Calculated properties

bare (110) face of molybdenum, Mo(CO)6 adsorbed on a full inhibitor layer of trimethoxy(propyl)silane (bound by Si(nPr)(OMe)3 → SiC5H13O2* + CH2O* + ½ H2; 2.0 per nm²), less one molecule per cell,, 1.54 nm² supercell
functional: optB88-vdW//r2SCAN+rVV10
remark: not checked against measurements; the adsorbed molecule has taken so much charge that it has all but reacted; the inhibitors move aside, over an unknown barrier
molecular adsorption energy (negative if bound): -4.80 eV

HfSi₂ (Cmcm), Hfᵢ, non-split, open-site interstitial, lowest E_f of those found
functional: r2SCAN + dilute-defect thermodynamics
remark: not checked against measurements
effective (Arrhenius) formation energy at 300 °C (stoichiometric crystal): 6.37 eV
effective (Arrhenius) formation energy at 300 °C (0.2 at.% excess Hf): 5.11 eV
effective (Arrhenius) formation energy at 300 °C (0.2 at.% excess Si): 7.00 eV